Computed values

Within r²SCAN on HSE06 geometries, the nitrogen–lanthanum complex (N_O–La_Zr) in monoclinic ZrO2 (charge +1, spin 1/2, on the O site with 3 Zr at a mean 2.09 Å, about C1 symmetry, nucleus: Zr with 7 O at 2.04 to 2.31 Å, 3.15 Å from the atom with the most spin) is found to have a quadrupolar coupling constant of ⁹¹Zr of -36.7 MHz and a net spin within the atom's Voronoi cell of 0.012 electrons.
Within r²SCAN on HSE06 geometries, the scandium–gallium complex (Sc_Hf–Ga_Hf) in HfZrO4 [Pc, #7] (polar orthorhombic phase, Hf and Zr in alternate (001) planes, charge -1, spin 1/2, about C1 symmetry, nucleus: Zr with 7 O at 2.02 to 2.34 Å, 2.34 Å from the atom with the most spin) (remark: this charge is never the stable one) is found to have a quadrupolar coupling constant of ⁹¹Zr of -43.0 MHz and a net spin within the atom's Voronoi cell of -0.008 electrons.